Relaxed structures from a DFT study of BCl3 adsorbed on fluorinated rutile GeO2(110), with 5.6 terminal F and 5.6 bridging F per nm²

They can include metastable forms and reference structures, such as a clean host or a free molecule. Learned potentials proposed many of the starting structures, and made any amorphous part.

A slab (BCl3F24Ge48O84), relaxed in r2SCAN+rVV10 with the first 78 atoms held:
160
Lattice="10.6193 0 0 3.3333 10.0826 0 0 0 34" pbc="T T F"
F 0.001 0 5
F 2.326 1.68 5
F 4.652 3.361 5
F 6.977 5.042 5
F 9.302 6.722 5
F 11.627 8.402 5
F 6.473 0.841 5.663
F 8.798 2.521 5.663
F 11.123 4.201 5.662
F 2.83 5.882 5.662
F 5.155 7.562 5.662
F 7.481 9.243 5.663
Ge 0 0.001 6.717
Ge 2.326 1.681 6.717
Ge 4.651 3.361 6.717
Ge 6.977 5.042 6.717
Ge 9.302 6.722 6.717
Ge 11.627 8.403 6.717
O 8.725 0.173 6.83
O 4.22 1.508 6.831
O 11.05 1.853 6.83
O 6.546 3.189 6.831
O 2.756 3.534 6.83
O 8.871 4.869 6.831
O 5.082 5.214 6.83
O 11.197 6.55 6.83
O 7.407 6.895 6.83
O 2.903 8.23 6.83
O 9.733 8.575 6.83
O 5.228 9.91 6.83
Ge 5.31 0.001 6.934
Ge 7.635 1.681 6.933
Ge 9.961 3.361 6.933
Ge 1.667 5.042 6.933
Ge 3.992 6.722 6.933
Ge 6.318 8.403 6.933
O 6.473 0.841 8.081
O 8.798 2.521 8.082
O 11.123 4.201 8.081
O 2.829 5.882 8.081
O 5.155 7.562 8.081
O 7.48 9.243 8.081
O 0.001 0 8.687
O 2.326 1.681 8.687
O 4.651 3.361 8.687
O 6.977 5.042 8.687
O 9.302 6.722 8.687
O 11.628 8.402 8.687
Ge 1.163 0.841 9.883
Ge 3.489 2.521 9.883
Ge 5.814 4.201 9.883
Ge 8.139 5.882 9.883
Ge 10.465 7.562 9.883
Ge 12.79 9.243 9.883
O 8.341 0.704 9.957
Ge 6.473 0.841 10.008
O 4.604 0.977 9.957
O 10.666 2.385 9.957
Ge 8.798 2.521 10.009
O 6.93 2.657 9.957
O 2.373 4.065 9.957
Ge 11.123 4.201 10.009
O 9.255 4.338 9.958
O 4.698 5.745 9.957
Ge 2.83 5.882 10.008
O 11.581 6.018 9.957
O 7.023 7.426 9.957
Ge 5.155 7.562 10.008
O 3.287 7.699 9.958
O 9.349 9.106 9.957
Ge 7.481 9.243 10.008
O 5.612 9.379 9.957
O 0 0.001 11.112
O 2.326 1.681 11.112
O 4.651 3.361 11.112
O 6.976 5.042 11.112
O 9.302 6.722 11.112
O 11.627 8.403 11.112
O 6.474 0.84 11.884
O 8.799 2.52 11.885
O 11.124 4.201 11.885
O 2.83 5.881 11.885
O 5.155 7.561 11.884
O 7.481 9.242 11.884
Ge 0.001 0 12.988
O 8.752 0.136 13.041
O 4.195 1.544 13.037
Ge 2.326 1.68 12.989
O 11.077 1.816 13.04
O 6.52 3.224 13.038
Ge 4.651 3.36 12.988
O 2.783 3.497 13.04
O 8.845 4.905 13.038
Ge 6.977 5.041 12.988
O 5.109 5.177 13.041
O 11.17 6.585 13.038
Ge 9.302 6.721 12.988
O 7.434 6.858 13.04
O 2.877 8.266 13.038
Ge 11.628 8.402 12.988
O 9.759 8.538 13.04
O 5.202 9.946 13.037
Ge 5.311 0.001 13.111
Ge 7.636 1.681 13.113
Ge 9.961 3.361 13.113
Ge 1.667 5.041 13.113
Ge 3.992 6.721 13.113
Ge 6.317 8.402 13.111
O 6.471 0.841 14.308
O 8.798 2.522 14.308
O 11.124 4.201 14.309
O 2.829 5.882 14.308
O 5.155 7.563 14.308
O 7.479 9.244 14.307
O 2.329 1.677 14.913
O 4.653 3.357 14.914
O 6.979 5.04 14.914
O 9.304 6.72 14.914
O 11.629 8.4 14.914
O 3.337 10.08 14.913
Ge 1.164 0.84 16.064
Ge 3.489 2.52 16.064
Ge 5.815 4.2 16.059
Ge 8.141 5.88 16.062
Ge 10.466 7.56 16.062
Ge 12.791 9.241 16.059
O 8.368 0.666 16.16
O 4.579 1.011 16.172
O 10.693 2.347 16.164
O 6.905 2.691 16.168
O 2.4 4.028 16.164
O 9.23 4.372 16.167
O 4.725 5.708 16.16
O 11.556 6.053 16.167
O 7.052 7.389 16.163
O 3.262 7.733 16.168
O 9.375 9.068 16.163
O 5.588 9.413 16.172
Ge 6.475 0.838 16.277
Ge 8.799 2.519 16.278
Ge 11.125 4.199 16.279
Ge 2.831 5.88 16.278
Ge 5.156 7.559 16.277
Ge 7.482 9.241 16.27
F 2.324 1.683 17.328
F 4.656 3.366 17.33
F 6.977 5.042 17.331
F 9.303 6.721 17.333
F 11.627 8.402 17.331
F 13.946 10.08 17.33
F 6.483 0.828 17.994
F 8.8 2.515 17.995
F 11.126 4.198 17.995
F 2.834 5.878 17.994
F 5.163 7.549 17.994
F 7.488 9.233 17.993
Cl 1.65 0.042 20.098
Cl 4.084 1.821 20.09
B 3.337 0.289 20.461
Cl 7.583 9.124 21.249

A slab (BCl3F24Ge48O84), relaxed in r2SCAN+rVV10 with the first 78 atoms held:
160
Lattice="10.6193 0 0 3.3333 10.0826 0 0 0 34" pbc="T T F"
F 0.001 0 5
F 2.326 1.68 5
F 4.652 3.361 5
F 6.977 5.042 5
F 9.302 6.722 5
F 11.627 8.402 5
F 6.473 0.841 5.663
F 8.798 2.521 5.663
F 11.123 4.201 5.662
F 2.83 5.882 5.662
F 5.155 7.562 5.662
F 7.481 9.243 5.663
Ge 0 0.001 6.717
Ge 2.326 1.681 6.717
Ge 4.651 3.361 6.717
Ge 6.977 5.042 6.717
Ge 9.302 6.722 6.717
Ge 11.627 8.403 6.717
O 8.725 0.173 6.83
O 4.22 1.508 6.831
O 11.05 1.853 6.83
O 6.546 3.189 6.831
O 2.756 3.534 6.83
O 8.871 4.869 6.831
O 5.082 5.214 6.83
O 11.197 6.55 6.83
O 7.407 6.895 6.83
O 2.903 8.23 6.83
O 9.733 8.575 6.83
O 5.228 9.91 6.83
Ge 5.31 0.001 6.934
Ge 7.635 1.681 6.933
Ge 9.961 3.361 6.933
Ge 1.667 5.042 6.933
Ge 3.992 6.722 6.933
Ge 6.318 8.403 6.933
O 6.473 0.841 8.081
O 8.798 2.521 8.082
O 11.123 4.201 8.081
O 2.829 5.882 8.081
O 5.155 7.562 8.081
O 7.48 9.243 8.081
O 0.001 0 8.687
O 2.326 1.681 8.687
O 4.651 3.361 8.687
O 6.977 5.042 8.687
O 9.302 6.722 8.687
O 11.628 8.402 8.687
Ge 1.163 0.841 9.883
Ge 3.489 2.521 9.883
Ge 5.814 4.201 9.883
Ge 8.139 5.882 9.883
Ge 10.465 7.562 9.883
Ge 12.79 9.243 9.883
O 8.341 0.704 9.957
Ge 6.473 0.841 10.008
O 4.604 0.977 9.957
O 10.666 2.385 9.957
Ge 8.798 2.521 10.009
O 6.93 2.657 9.957
O 2.373 4.065 9.957
Ge 11.123 4.201 10.009
O 9.255 4.338 9.958
O 4.698 5.745 9.957
Ge 2.83 5.882 10.008
O 11.581 6.018 9.957
O 7.023 7.426 9.957
Ge 5.155 7.562 10.008
O 3.287 7.699 9.958
O 9.349 9.106 9.957
Ge 7.481 9.243 10.008
O 5.612 9.379 9.957
O 0 0.001 11.112
O 2.326 1.681 11.112
O 4.651 3.361 11.112
O 6.976 5.042 11.112
O 9.302 6.722 11.112
O 11.627 8.403 11.112
O 6.473 0.84 11.885
O 8.798 2.52 11.885
O 11.124 4.201 11.885
O 2.83 5.881 11.885
O 5.156 7.561 11.885
O 7.481 9.242 11.884
Ge 0.001 0 12.989
O 8.752 0.136 13.04
O 4.194 1.544 13.039
Ge 2.326 1.68 12.988
O 11.077 1.817 13.04
O 6.52 3.225 13.038
Ge 4.651 3.361 12.988
O 2.783 3.497 13.041
O 8.845 4.905 13.038
Ge 6.977 5.041 12.988
O 5.108 5.178 13.04
O 11.17 6.585 13.039
Ge 9.302 6.721 12.988
O 7.434 6.858 13.04
O 2.877 8.266 13.037
Ge 11.628 8.402 12.988
O 9.759 8.538 13.04
O 5.202 9.946 13.037
Ge 5.31 0 13.113
Ge 7.636 1.68 13.113
Ge 9.961 3.361 13.113
Ge 1.667 5.041 13.113
Ge 3.992 6.722 13.111
Ge 6.318 8.403 13.111
O 6.472 0.841 14.308
O 8.798 2.521 14.309
O 11.123 4.202 14.308
O 2.829 5.883 14.308
O 5.154 7.564 14.307
O 7.479 9.243 14.308
O 2.327 1.676 14.913
O 4.653 3.359 14.914
O 6.978 5.039 14.914
O 9.303 6.719 14.913
O 11.631 8.4 14.913
O 3.336 10.079 14.913
Ge 1.163 0.839 16.064
Ge 3.489 2.52 16.059
Ge 5.815 4.199 16.062
Ge 8.14 5.879 16.062
Ge 10.465 7.561 16.059
Ge 12.791 9.242 16.063
O 8.367 0.666 16.164
O 4.579 1.011 16.168
O 10.694 2.348 16.164
O 6.904 2.692 16.167
O 2.4 4.027 16.16
O 9.23 4.372 16.167
O 4.726 5.709 16.163
O 11.556 6.053 16.167
O 7.049 7.387 16.163
O 3.262 7.733 16.172
O 9.376 9.069 16.16
O 5.587 9.413 16.172
Ge 6.474 0.838 16.278
Ge 8.799 2.519 16.279
Ge 11.125 4.2 16.278
Ge 2.831 5.879 16.277
Ge 5.156 7.561 16.27
Ge 7.482 9.241 16.277
F 10.617 0.003 17.327
F 2.33 1.686 17.329
F 4.652 3.362 17.331
F 6.977 5.041 17.333
F 9.301 6.721 17.331
F 11.62 8.4 17.329
F 6.474 0.835 17.995
F 8.8 2.518 17.995
F 11.128 4.198 17.994
F 2.838 5.868 17.994
F 5.161 7.552 17.994
F 7.49 9.231 17.994
Cl 1.746 0.125 20.093
Cl 13.25 8.45 20.083
B 4.317 8.683 20.459
Cl 5.213 7.428 21.254

A slab (BCl3F24Ge48O84), relaxed in r2SCAN+rVV10 with the first 78 atoms held:
160
Lattice="10.6193 0 0 3.3333 10.0826 0 0 0 34" pbc="T T F"
F 0.001 0 5
F 2.326 1.68 5
F 4.652 3.361 5
F 6.977 5.042 5
F 9.302 6.722 5
F 11.627 8.402 5
F 6.473 0.841 5.663
F 8.798 2.521 5.663
F 11.123 4.201 5.662
F 2.83 5.882 5.662
F 5.155 7.562 5.662
F 7.481 9.243 5.663
Ge 0 0.001 6.717
Ge 2.326 1.681 6.717
Ge 4.651 3.361 6.717
Ge 6.977 5.042 6.717
Ge 9.302 6.722 6.717
Ge 11.627 8.403 6.717
O 8.725 0.173 6.83
O 4.22 1.508 6.831
O 11.05 1.853 6.83
O 6.546 3.189 6.831
O 2.756 3.534 6.83
O 8.871 4.869 6.831
O 5.082 5.214 6.83
O 11.197 6.55 6.83
O 7.407 6.895 6.83
O 2.903 8.23 6.83
O 9.733 8.575 6.83
O 5.228 9.91 6.83
Ge 5.31 0.001 6.934
Ge 7.635 1.681 6.933
Ge 9.961 3.361 6.933
Ge 1.667 5.042 6.933
Ge 3.992 6.722 6.933
Ge 6.318 8.403 6.933
O 6.473 0.841 8.081
O 8.798 2.521 8.082
O 11.123 4.201 8.081
O 2.829 5.882 8.081
O 5.155 7.562 8.081
O 7.48 9.243 8.081
O 0.001 0 8.687
O 2.326 1.681 8.687
O 4.651 3.361 8.687
O 6.977 5.042 8.687
O 9.302 6.722 8.687
O 11.628 8.402 8.687
Ge 1.163 0.841 9.883
Ge 3.489 2.521 9.883
Ge 5.814 4.201 9.883
Ge 8.139 5.882 9.883
Ge 10.465 7.562 9.883
Ge 12.79 9.243 9.883
O 8.341 0.704 9.957
Ge 6.473 0.841 10.008
O 4.604 0.977 9.957
O 10.666 2.385 9.957
Ge 8.798 2.521 10.009
O 6.93 2.657 9.957
O 2.373 4.065 9.957
Ge 11.123 4.201 10.009
O 9.255 4.338 9.958
O 4.698 5.745 9.957
Ge 2.83 5.882 10.008
O 11.581 6.018 9.957
O 7.023 7.426 9.957
Ge 5.155 7.562 10.008
O 3.287 7.699 9.958
O 9.349 9.106 9.957
Ge 7.481 9.243 10.008
O 5.612 9.379 9.957
O 0 0.001 11.112
O 2.326 1.681 11.112
O 4.651 3.361 11.112
O 6.976 5.042 11.112
O 9.302 6.722 11.112
O 11.627 8.403 11.112
O 6.474 0.84 11.884
O 8.798 2.52 11.885
O 11.124 4.201 11.885
O 2.83 5.881 11.885
O 5.155 7.561 11.884
O 7.481 9.242 11.884
Ge 0.001 0 12.988
O 8.752 0.136 13.041
O 4.194 1.544 13.038
Ge 2.326 1.68 12.989
O 11.077 1.817 13.04
O 6.52 3.225 13.039
Ge 4.651 3.36 12.988
O 2.783 3.497 13.04
O 8.845 4.905 13.039
Ge 6.977 5.041 12.988
O 5.109 5.177 13.041
O 11.17 6.586 13.038
Ge 9.302 6.722 12.988
O 7.434 6.858 13.04
O 2.877 8.266 13.039
Ge 11.628 8.402 12.988
O 9.759 8.539 13.04
O 5.202 9.946 13.037
Ge 5.311 0.001 13.111
Ge 7.636 1.681 13.113
Ge 9.961 3.361 13.113
Ge 1.667 5.041 13.113
Ge 3.992 6.722 13.113
Ge 6.317 8.402 13.111
O 6.471 0.841 14.308
O 8.798 2.522 14.308
O 11.123 4.202 14.309
O 2.829 5.882 14.308
O 5.155 7.563 14.308
O 7.479 9.244 14.307
O 2.328 1.678 14.914
O 4.652 3.357 14.914
O 6.979 5.04 14.914
O 9.303 6.72 14.914
O 11.628 8.4 14.914
O 3.337 10.081 14.914
Ge 1.164 0.84 16.064
Ge 3.489 2.52 16.064
Ge 5.815 4.2 16.059
Ge 8.141 5.88 16.062
Ge 10.466 7.56 16.062
Ge 12.791 9.241 16.059
O 8.368 0.667 16.16
O 4.579 1.011 16.172
O 10.693 2.347 16.164
O 6.904 2.692 16.167
O 2.4 4.028 16.164
O 9.23 4.373 16.168
O 4.725 5.708 16.16
O 11.555 6.053 16.168
O 7.052 7.39 16.163
O 3.262 7.734 16.167
O 9.374 9.068 16.164
O 5.587 9.414 16.172
Ge 6.475 0.839 16.277
Ge 8.799 2.519 16.278
Ge 11.125 4.2 16.279
Ge 2.831 5.88 16.278
Ge 5.156 7.56 16.276
Ge 7.481 9.241 16.27
F 2.324 1.683 17.328
F 4.655 3.367 17.33
F 6.977 5.042 17.331
F 9.302 6.722 17.333
F 11.627 8.402 17.331
F 13.946 10.081 17.33
F 6.481 0.829 17.994
F 8.799 2.515 17.995
F 11.125 4.199 17.996
F 2.834 5.879 17.995
F 5.163 7.551 17.994
F 7.486 9.236 17.994
Cl 1.627 0.075 20.094
Cl 4.072 1.837 20.095
B 3.315 0.311 20.464
Cl 7.55 9.142 21.256

A slab (BCl3F24Ge48O84), relaxed in r2SCAN+rVV10 with the first 78 atoms held:
160
Lattice="10.6193 0 0 3.3333 10.0826 0 0 0 34" pbc="T T F"
F 0.001 0 5
F 2.326 1.68 5
F 4.652 3.361 5
F 6.977 5.042 5
F 9.302 6.722 5
F 11.627 8.402 5
F 6.473 0.841 5.663
F 8.798 2.521 5.663
F 11.123 4.201 5.662
F 2.83 5.882 5.662
F 5.155 7.562 5.662
F 7.481 9.243 5.663
Ge 0 0.001 6.717
Ge 2.326 1.681 6.717
Ge 4.651 3.361 6.717
Ge 6.977 5.042 6.717
Ge 9.302 6.722 6.717
Ge 11.627 8.403 6.717
O 8.725 0.173 6.83
O 4.22 1.508 6.831
O 11.05 1.853 6.83
O 6.546 3.189 6.831
O 2.756 3.534 6.83
O 8.871 4.869 6.831
O 5.082 5.214 6.83
O 11.197 6.55 6.83
O 7.407 6.895 6.83
O 2.903 8.23 6.83
O 9.733 8.575 6.83
O 5.228 9.91 6.83
Ge 5.31 0.001 6.934
Ge 7.635 1.681 6.933
Ge 9.961 3.361 6.933
Ge 1.667 5.042 6.933
Ge 3.992 6.722 6.933
Ge 6.318 8.403 6.933
O 6.473 0.841 8.081
O 8.798 2.521 8.082
O 11.123 4.201 8.081
O 2.829 5.882 8.081
O 5.155 7.562 8.081
O 7.48 9.243 8.081
O 0.001 0 8.687
O 2.326 1.681 8.687
O 4.651 3.361 8.687
O 6.977 5.042 8.687
O 9.302 6.722 8.687
O 11.628 8.402 8.687
Ge 1.163 0.841 9.883
Ge 3.489 2.521 9.883
Ge 5.814 4.201 9.883
Ge 8.139 5.882 9.883
Ge 10.465 7.562 9.883
Ge 12.79 9.243 9.883
O 8.341 0.704 9.957
Ge 6.473 0.841 10.008
O 4.604 0.977 9.957
O 10.666 2.385 9.957
Ge 8.798 2.521 10.009
O 6.93 2.657 9.957
O 2.373 4.065 9.957
Ge 11.123 4.201 10.009
O 9.255 4.338 9.958
O 4.698 5.745 9.957
Ge 2.83 5.882 10.008
O 11.581 6.018 9.957
O 7.023 7.426 9.957
Ge 5.155 7.562 10.008
O 3.287 7.699 9.958
O 9.349 9.106 9.957
Ge 7.481 9.243 10.008
O 5.612 9.379 9.957
O 0 0.001 11.112
O 2.326 1.681 11.112
O 4.651 3.361 11.112
O 6.976 5.042 11.112
O 9.302 6.722 11.112
O 11.627 8.403 11.112
O 6.473 0.841 11.885
O 8.795 2.519 11.888
O 11.124 4.201 11.883
O 2.83 5.881 11.884
O 5.155 7.562 11.883
O 7.483 9.245 11.888
Ge -0.001 0.001 12.986
O 8.752 0.136 13.038
O 4.194 1.545 13.04
Ge 2.327 1.681 12.987
O 11.077 1.817 13.04
O 6.519 3.225 13.04
Ge 4.652 3.36 12.988
O 2.783 3.498 13.04
O 8.845 4.905 13.04
Ge 6.976 5.04 12.986
O 5.108 5.177 13.04
O 11.171 6.586 13.039
Ge 9.302 6.723 12.986
O 7.433 6.857 13.04
O 2.877 8.266 13.038
Ge 11.627 8.403 12.988
O 9.759 8.538 13.039
O 5.202 9.947 13.039
Ge 5.318 0.005 13.123
Ge 7.628 1.675 13.123
Ge 9.96 3.36 13.108
Ge 1.667 5.042 13.111
Ge 3.992 6.722 13.111
Ge 6.319 8.403 13.108
O 6.473 0.84 14.322
O 8.798 2.521 14.31
O 11.124 4.202 14.305
O 2.829 5.882 14.307
O 5.154 7.562 14.304
O 7.481 9.243 14.309
O 10.615 0.005 14.911
O 2.332 1.677 14.914
O 4.653 3.357 14.917
O 6.978 5.034 14.913
O 9.3 6.727 14.911
O 11.626 8.406 14.911
Ge 1.163 0.841 16.058
Ge 3.487 2.522 16.062
Ge 5.813 4.203 16.061
Ge 8.139 5.882 16.056
Ge 10.465 7.56 16.057
Ge 12.793 9.242 16.059
O 8.369 0.671 16.18
O 4.578 1.011 16.182
O 10.699 2.352 16.154
O 6.905 2.692 16.182
O 2.399 4.03 16.164
O 9.232 4.379 16.153
O 4.723 5.709 16.162
O 11.554 6.055 16.161
O 7.045 7.384 16.151
O 3.26 7.735 16.162
O 9.372 9.069 16.178
O 5.581 9.413 16.153
Ge 8.805 2.526 16.262
Ge 11.125 4.203 16.273
Ge 2.829 5.883 16.275
Ge 5.153 7.561 16.272
Ge 7.473 9.237 16.261
Ge 6.474 0.839 16.369
F 0.008 0.004 17.326
F 2.324 1.681 17.332
F 4.647 3.367 17.334
F 6.977 5.044 17.332
F 9.297 6.717 17.328
F 11.629 8.399 17.318
F 8.844 2.553 17.981
F 11.125 4.21 17.991
F 2.829 5.884 17.992
F 5.151 7.559 17.989
F 7.437 9.207 17.979
Cl 6.473 0.837 18.522
F 12.687 9.202 19.696
Cl 10.875 7.336 20.178
B 11.696 8.843 20.481
Cl 11.251 9.874 21.808
